Calculated properties

InGa₂N₃ (indium gallium nitride) (P3m1, no. 156), [11-20], [0001] shear strain component = +6.75%
functional: HSE06@PBE
theoretical band-gap energy: 1.3 eV

Ag-In compound AgIn (P-6m2, no. 187), +1.5% strain applied along the [11-20] axis
functional: PET-MAD-S 1.6 (machine-learned potential)
minimum optical phonon frequency ω_min at the Γ point (imaginary modes negative): 70.03 1/cm